Calculated properties

Compound, System, Functional, Remark, Result
"octafluorocyclobutane adsorbed on bare Si0.5Ge0.5(100), with buckled dimers (p(2×2))", associative (non-dissociative) adsorption at 0.82 nm⁻², ωB97M-V//r²SCAN+rVV10, the same calculation in r2SCAN+rVV10 missed its lab check; one random arrangement of the alloy, adsorbate binding energy Eb (more negative = stronger binding) -0.46 eV
NH₃ on alpha-cristobalite SiO₂(101) bearing 4.9 surface Cl per nm², associative (non-dissociative) adsorption at 0.61 nm⁻², HSE06-D3//r²SCAN+rVV10, not checked against measurements, adsorbate binding energy Eb (more negative = stronger binding) -0.26 eV
"1,3-dimethylimidazol-2-ylidene adsorbed on 4H-SiC(0001), with one OH on each top Si atom", associative (non-dissociative) adsorption at 1.02 nm⁻², ωB97M-V//r²SCAN+rVV10, "not checked against measurements; an idealized termination; at best metastable, as a reacted form is lower in r2SCAN+rVV10", adsorbate binding energy Eb (more negative = stronger binding) -0.71 eV
"HF adsorption on the bare tetragonal-phase SrTiO₃(001) slab, TiO₂ termination", associative (non-dissociative) adsorption at 0.83 nm⁻², rev-vdW-DF2//r²SCAN+rVV10, "not checked against measurements; the real surface's reconstruction is left out; at best metastable, as a reacted form is lower in r2SCAN+rVV10", adsorbate binding energy Eb (more negative = stronger binding) -0.46 eV
Me2O adsorbed on bare Cu(111), "coverage 1.14 per nm², intact", vdW-DF2, the same calculation in r2SCAN+rVV10 missed its lab check, adsorbate binding energy Eb (more negative = stronger binding) -0.37 eV
"In(NMe2)3 adsorbed on hydroxylated β-Ga2O3(010), with 5.8 terminal OH and 5.8 bridging OH per nm²", associative (non-dissociative) adsorption at 0.73 nm⁻², rev-vdW-DF2//r²SCAN+rVV10, "not checked against measurements; counts from the monomer, though the vapour can be largely dimers; at best metastable, as a reacted form is lower in r2SCAN+rVV10; a bond of the surface opens", adsorbate binding energy Eb (more negative = stronger binding) -2.13 eV
"C₂H₄ on Mo(110) precovered with 0.5 ML O in threefold hollow sites, (2×1) cell", associative (non-dissociative) adsorption at 0.89 nm⁻², vdW-DF2, not checked against measurements; a bond of the surface opens, adsorbate binding energy Eb (more negative = stronger binding) -0.32 eV
"SiCl4 adsorbed on bare CoSi2(111), ending in a Si-Co-Si trilayer", "coverage 0.91 per nm², intact", r²SCAN+rVV10, "not checked against measurements; at best metastable, as a reacted form is lower in r2SCAN+rVV10", adsorbate binding energy Eb (more negative = stronger binding) -0.41 eV
"Rh(CH₂CHCH₂)₃* on NH-precovered Rh(111), 3.8 NH nm⁻²", lateral cell area: 1.57 nm², r²SCAN+rVV10//rev-vdW-DF2, the same calculation in rev-vdW-DF2 missed its lab check on clean surfaces; the slab's lower magnetic state isn't used, adsorption energy ΔE_ads (exothermic negative) -1.31 eV
"HF adsorbed on Si(111), with one CH3 on each top Si atom", "coverage 0.87 per nm², intact", RPA@PBEsol//r²SCAN+rVV10, not checked against measurements, adsorbate binding energy Eb (more negative = stronger binding) -0.06 eV
SiH3(NMe2) adsorbed on β-Si3N4(0001) with 6.0 OH and 6.0 NH per nm², associative (non-dissociative) adsorption at 0.67 nm⁻², rev-vdW-DF2//r²SCAN+rVV10, "not checked against measurements; the surface is metastable, as it has a lower form", adsorbate binding energy Eb (more negative = stronger binding) -0.68 eV
MoCl₅ adsorbed on hydroxylated α-Al₂O₃(0001) with 15.3 × 10¹⁴ bridging OH per cm², associative (non-dissociative) adsorption at 0.73 nm⁻², RPBE-D3//r²SCAN+rVV10, "not checked against measurements; at best metastable, as a reacted form is lower in r2SCAN+rVV10; a bond of the surface opens", adsorbate binding energy Eb (more negative = stronger binding) -1.03 eV
AlMe3 adsorbed on bare GaN(10-10), "coverage 1.01 per nm², intact", r²SCAN+rVV10, "not checked against measurements; partly dissociated, with a bond stretched by over 18%; counts from the monomer, though the vapour can be largely dimers; at best metastable, as a reacted form is lower in r2SCAN+rVV10", adsorbate binding energy Eb (more negative = stronger binding) -2.45 eV
"GaMe3 adsorbed on hydroxylated wurtzite ZnO(0001), with 5.6 bridging OH per nm²", associative (non-dissociative) adsorption at 0.92 nm⁻², RPBE-D3//r²SCAN+rVV10, "not checked against measurements; the slab has an unscreened polarization field; at best metastable, as a reacted form is lower in r2SCAN+rVV10; a bond of the surface opens", adsorbate binding energy Eb (more negative = stronger binding) -1.56 eV
Ru(EtCp)2 adsorbed on bare β-Mo2N(001), associative (non-dissociative) adsorption at 0.69 nm⁻², r²SCAN+rVV10, "this method missed its lab check; partly dissociated, with a bond stretched by over 18%; the surface is metastable, as it has a lower form", adsorbate binding energy Eb (more negative = stronger binding) -2.39 eV
Ti(N(CH3)2)4 adsorbed on Si-terminated C49-TiSi2(021) (axes a < c < b), -, r²SCAN+rVV10//rev-vdW-DF2, the same calculation in rev-vdW-DF2 missed its lab check, "adsorption energy ΔE_ads (exothermic negative) -2.06 eV; E_form using solid Ti and CH₄, NH₃ and H₂ gases as references 4.62 eV"